Simulation summary

α-AlF3(01-12) with a single AlF3 ad-unit, reaction Al* + 3 F* + 3 Hacnac(g) → Al(acnac)3(g) + 3 HF(g) (acnac = 4-iminopent-2-en-2-olate) at the added Al atom (originally bonded to 5 F), in-plane supercell area: 1.92 nm2; RPBE//r2SCAN+rVV10 (remark: r2SCAN+rVV10 missed its lab check on which materials etch); overall reaction energy per atom removed: 2.38 eV
bulk PdCl2 (space group Pnnm), etch reaction PdCl2(s) + C2H6(g) → PdCl(C2H5)(g) + HCl(g); HSE06-D3(BJ)//r2SCAN+rVV10 (remark: only r2SCAN+rVV10 has a lab check's verdict); overall reaction energy per atom removed: 2.94 eV
NiF2(110) surface, reaction Ni* + 2 F* + 2 HCOOH(g) → Ni vacancy + Ni(HCOO)2(g) + 2 HF(g) at a top Ni atom (originally bonded to 5 F), in-plane supercell area: 1.20 nm2; ωB97M-V//r2SCAN+rVV10 (remark: r2SCAN+rVV10 missed its lab check on which materials etch; another spin state is close in energy); overall reaction energy per atom removed: 4.85 eV
fluorinated (111) surface of cubic bixbyite In2O3, 3.4 F atoms/nm², reaction In* + 3 F* + 3 Htfac(g) → In vacancy + In(tfac)3(g) + 3 HF(g) (tfac = trifluoroacetylacetonate) at a top In atom (originally bonded to 3 O and 3 F), in-plane supercell area: 1.78 nm2; RPBE//r2SCAN+rVV10 (remark: r2SCAN+rVV10 missed its lab check on which materials etch); overall reaction energy per atom removed: 3.24 eV
GaF3(01-12) at its fivefold site, reaction Ga* + 3 F* + 2 NH3(g) → Ga vacancy + GaF(NH2)2(g) + 2 HF(g) at a top Ga atom (originally bonded to 5 F), 2.01 nm² cell; rev-vdW-DF2//r2SCAN+rVV10 (remark: r2SCAN+rVV10 missed its lab check on which materials etch); overall reaction energy per atom removed: 4.42 eV
β-ZrF4(100) with one ZrF4 adunit, reaction Zr* + 4 F* + 2 Si(CH3)3(OCH3)(g) → ZrF2(OCH3)2(g) + 2 SiF(CH3)3(g) at the added Zr atom (originally bonded to 6 F), in-plane supercell area: 1.54 nm2; HSE06-D3(BJ)//r2SCAN+rVV10 (remark: r2SCAN+rVV10 missed its lab check on which materials etch); overall reaction energy per atom removed: 1.35 eV
fluorinated α-Al2O3 (0001) surface with an F coverage of 10.2 nm⁻², reaction Al* + 3 F* + NH3(g) → Al vacancy + AlF2(NH2)(g) + HF(g) at a top Al atom (originally bonded to 3 F and 3 O), reconstructed surface, 1.37 nm² cell; HSE06-D3(BJ)//r2SCAN+rVV10 (remark: r2SCAN+rVV10 missed its lab check on which materials etch; the surface has many rebuilt forms, and lower ones may exist); overall reaction energy per atom removed: 5.36 eV
F-covered monoclinic ZrO2(-111), 18.0 F atoms/nm², reaction Zr* + 4 F* + 2 Hacac(g) → Zr vacancy + ZrF2(acac)2(g) + 2 HF(g) at a top Zr atom (originally bonded to 6 F; already out on the surface, 6.4 Å from its lattice site), reconstructed surface, 1.33 nm² cell; ωB97M-V//r2SCAN+rVV10 (remark: r2SCAN+rVV10 missed its lab check on which materials etch; the last uptake includes an O atom's return to its site; the surface has many rebuilt forms, and lower ones may exist; the surface is metastable, as it has a lower form); overall reaction energy per atom removed: 1.93 eV
BaF2(111), reaction Ba* + 2 F* + 2 SiH4(g) → Ba vacancy + BaH2(g) + 2 SiH3F(g) at a top Ba atom (originally bonded to 7 F), 1.48 nm² cell; HSE06-D3(BJ)//r2SCAN+rVV10 (remark: r2SCAN+rVV10 missed its lab check on which materials etch); overall reaction energy per atom removed: 8.40 eV
bulk LaCl3 (space group P63/m), etch reaction LaCl3(s) + H2O(g) → LaCl2(OH)(g) + HCl(g); r2SCAN+rVV10; overall reaction energy per atom removed: 4.03 eV